Computed values

Q: What does r²SCAN on HSE06 geometries give for Zr on Y's site next to interstitial H in cubic Y2O3 in Ia-3 (charge -1, spin 1/2, on the Y site with 6 O at a mean 2.28 Å, about C1 symmetry, nucleus: Zr with 6 O at 2.15 to 2.26 Å, part of the defect and with the most spin) (remark: hardly checked against measurements for such a metal; the orbital term is left out, and may be large; the isotropic part lacks core polarization; in a test radical the isotropic part was over 25% off the all-electron value)?
A: The ⁹¹Zr anisotropic hyperfine coupling constant b (A∥ = a + 2b) is -8.26 MHz.

Task: estimate the r²SCAN on HSE06 geometries result for the Sc–vacancy complex (Sc_Al–V_Al) in wurtzite AlN (charge 0, spin 3/2, about Cs symmetry, nucleus: Al with 4 N at 1.87 to 1.89 Å, 1.87 Å from the atom with the most spin, mean of 2 alike, the higher in isotropic coupling's size of 2 such).
Answer: integrated spin magnetization in the atom's Voronoi volume -0.003 electrons

Task: estimate the PBEsol result for Cl diffusion along the Σ3 (112)[1-10] symmetric tilt grain boundary in bcc W (remark: the same calculation in r2SCAN missed its lab check; metastable, as the host can rebuild around the defect).
Answer: migration energy of the Cl interstitial or interstitialcy along [1-10] 1.48 eV and migration energy of the Cl interstitial or interstitialcy along [11-1] 1.39 eV

Task: estimate the LAK with a full core hole on r²SCAN geometries result for an O atom (neighbours Ga at 1.82 Å (which has 4 O), Zn at 1.99 Å (4 O), Zn at 2.04 Å (5 O), Zn at 2.23 Å (5 O)) in amorphous indium gallium zinc oxide with an atomic ratio of In:Ga:Zn = 2:1:3 (defect-free, quenched sample 5, 1 eV broadening, energy scale calibrated to ZnO's measured peak) (remark: not checked against measurements; a learned potential made the glass).
Answer: O K-edge absorption cross section at the 1st of 3 peaks 1.35 Mb, σ_peak (O K-edge, 2nd of 3 peaks) 0.86 Mb and absolute height of the 3rd of 3 oxygen K-edge absorption peaks 0.42 Mb

Task: estimate the detailed balance with unit sticking on r²SCAN+rVV10//rev-vdW-DF2 result for NH3 adsorbed on the Al/Ru termination of RuAl(110) (remark: the same calculation in rev-vdW-DF2 missed its lab check on binding energies; the slab's lower magnetic state isn't used).
Answer: log10 k_des (s⁻¹) at 200 °C 3.7, log10 k_des (s⁻¹) at 300 °C 5.6 and log10 k_des (s⁻¹) at 400 °C 7.0

Q: What does r2SCAN give for a hydroxyl's O at interstitial H (charge +1) in a-InGaZnO4 model prepared by cooling at 3 K/ps (remark: such values missed their lab check; a learned potential made the glass; some sites include a lasting rearrangement of the glass)?
A: The mean magnitude of the ¹⁷O quadrupolar coupling constant C_Q over 33 sites is 5.36 MHz, the min abs(C_Q) of ¹⁷O over 33 sites is 2.76 MHz, the largest absolute ¹⁷O NQCC (C_Q) of 33 oxygen sites is 7.41 MHz, the variability (1 SD) in the magnitude of the ¹⁷O QCC (C_Q) across 33 sites is 1.12 MHz, the size of the quadrupole coupling C_Q of ¹⁷O, mean over the 3 sites where it's bonded to 2 In is 5.97 MHz and the average absolute ¹⁷O quadrupole coupling constant C_Q for the 5 sites where O is bonded to 2 In and 1 Zn is 5.63 MHz.

Task: estimate the r2SCAN result for a free-standing 2 nm diameter [110] nanowire of molybdenum silicide MoSi2 in I4/mmm, #139 (106 atoms per repeat, as Mo36Si70).
Answer: fractional coordination loss 1 − ⟨Z⟩/Z_bulk of the ideal cut (neighbors within 3.13 Å) 13 % and fraction of atoms with CN < CN_bulk in the ideal bulk-truncated structure 43 %

Q: What does HSE06 give for substitutional Pd on the Ti site (Pd_Ti) in tetragonal SrTiO3 (charge -2, spin 1, about Ci symmetry, nucleus: Ti with 6 O at 1.80 to 2.02 Å, 3.89 Å from the atom with the most spin, mean of 2 alike) (remark: some of the distortion may be the host's own)?
A: The integrated spin magnetization in the atom's Voronoi volume is 0.026 electrons, the integrated s spin density inside the atomic PAW sphere is 0.002 electrons, the p-orbital spin population in the atom's PAW sphere is 0.003 electrons and the d-projected spin magnetization within the atom's PAW sphere is 0.027 electrons.